First-principles data

Formula & Symmetry & Theory & Remark & Mixing enthalpy with respect to Fmmm FeNiB and Fmmm CoNiB [meV per atom] \\
\hline
Ni$_4$Co$_3$FeB$_4$ & Amm2 & LAK & doubtful: it includes the strain energy of another functional's geometry & -13.42 \\
Fe3CoNi4B4 & Amm2 & vdW-DF-cx & doubtful: it includes the strain energy of another functional's geometry & 6.416 \\
Ni$_2$CoFeB$_2$ & Fmm2 & PET-OMat-S (machine-learned potential) & - & -2.323 \\